{"formula": "La4GeSb2Te", "sg": "#10", "xc": "r2SCAN+rVV10", "E_form [eV per atom]": -1.5}
{"formula": "La4PdCu3", "sg": "#25", "xc": "r2SCAN meta-GGA", "E_form [eV per atom]": -0.3}
{"formula": "CeDyN2", "sg": "#166", "xc": "r2SCAN meta-GGA", "E_form [eV per atom]": -1.8}
{"formula": "Cs3RbTl2I6", "sg": "C2/m", "xc": "r2SCAN+rVV10", "E_form [eV per atom]": -1.4}